Nb7Co6 in R-3m (+1% uniaxial strain along [0001], other dimensions held) was studied in DFT (PBE), where its density of states within about 0.4 eV of the Fermi level equals 1.083 states/eV per atom.

Cu2SeP in R-3m was studied in DFT (PBEsol), where its density of states within about 0.2 eV of the Fermi level equals 0.525 states/eV per atom and its mean Fermi velocity equals 7.267 10⁵ m/s.